DFT results

[r2SCAN+rVV10] Al2MgO6Si (R3): E_f = -3.17 eV per atom
[r2SCAN meta-GGA] LiMg3N4SrY (P21/m): E_f = -1.02 eV per atom